Formula & Space group & Case & Theory & ⁶⁹Ga quadrupolar coupling constant CQ [MHz] & Spin density integrated over the atom's Voronoi cell [electrons] \\
\hline
hexagonal gallium nitride & - & sodium-for-gallium substitution, charge 0, spin 1, about Cs symmetry, nucleus: Ga with 4 N at 1.93 to 1.94 Å, 1.94 Å from the atom with the most spin, mean of 2 alike, the higher in isotropic coupling's size of 2 such & PBEsol on HSE06 geometries & 10.1 & -0.002 \\
InGaZnO4 (IGZO) & P2/m, No. 10 & chromium-for-gallium substitution, Ga and Zn ordered in rows, charge 0, spin 3/2, about Cs symmetry, nucleus: Ga with 5 O at 1.86 to 2.20 Å, 3.36 Å from the atom with the most spin, mean of 2 alike & r2SCAN on HSE06 geometries & 12.9 & 0.009 \\
beta-Ga2O3 & C2/m & Fe on Ga's site, charge 0, spin 5/2, on the Ga site with 6 O at a mean 2.00 Å, about Cs symmetry, nucleus: Ga with 4 O at 1.83 to 1.86 Å, 3.3 Å from the atom with the most spin, mean of 2 alike & r2SCAN on HSE06 geometries & 14.0 & 0.007 \\